The reaction Ta-O + NH3 → Ta-NH2 + H-O of one molecule with one Ta-O bond in amorphous Ta2O5 (at one 2.13 Å bond picked as typical, with the attacked Ta bonded to 6 O, and the leaving O to 3 Ta at angles of 98° and 147° to the bond) was studied in PBE0-D3(BJ) on r2SCAN+rVV10 geometries (remark: barely checked against measurements; a learned potential made the glass; probably about 0.2 eV too low, to judge by coupled cluster on molecules; the search is unsure in glasses with a metal; the attacked bond doesn't fully break), where its energy of the transition state with respect to the separated reactants (free molecule and glass) equals 1.50 eV and its activation energy Ea from the lowest-energy pre-reaction state at the bond equals 1.51 eV.

Within DFT-r2SCAN, a H interstitial in cubic NiAl (Pm-3m) (most stable site, H next to 2 Ni) is found to have a lowest of the three local vibrational mode energies of H (host atoms fixed) of 83 meV, a H LVM energy (middle of 3 modes, fixed host) of 83 meV and a highest H vibrational frequency ħω in the rigid-lattice approximation of 218 meV.

Mo(110) with adsorbed MoO2I2 was studied in r2SCAN+rVV10//rev-vdW-DF2 (remark: the same calculation in rev-vdW-DF2 missed its lab check on binding energies), where its harmonic free energy of adsorption at 10 Pa and 200 °C equals -5.52 eV, its harmonic free energy of adsorption at 10 Pa and 300 °C equals -5.22 eV and its harmonic free energy of adsorption at 10 Pa and 400 °C equals -4.92 eV.

Within B3LYP-D4/C-PCM with no outer waters, the monoanion [Ni(C6H5O7)(H2O)3]⁻ in water solution (octahedral, triplet, ligand bound by 1 alcohol OH and 2 carboxyl O, protonated at coordinated alcohol O; ligand, in any protonation state: citrate) is found to have a harmonic frequency of the highest-energy normal mode of 3823 1/cm.